Calculated properties

Formula	Case	Method	Remark	Result
underdense amorphous InGaZnO$_{4}$ of density 5.53 g/cm³	O atom (bonded to 1 In and 2 Ga at 1.83 to 2.12 Å), quenched, defect-free, sample ID 5	HSE06 on r²SCAN geometries	such values missed their lab check; a learned potential made the glass	C_Q(¹⁷O) 3.35 MHz
amorphous In-Ga-Zn-O (In:Ga:Zn = 3:1:2)	O atom (bonded to 3 In and 1 Zn; 3.17 Å from the defect) at an O vacancy (charge 0; the missing O was bonded to 2 In and 1 Ga; nearest metals In at 1.7 Å, In at 2.3 Å, Ga at 2.4 Å, Ga at 3.1 Å and Zn at 3.5 Å)	DFT-r2SCAN	such values missed their lab check; a learned potential made the glass; it may ionize in a larger cell	C_Q(¹⁷O) 3.35 MHz; asymmetry η$_{Q}$ of the quadrupole coupling tensor 0.10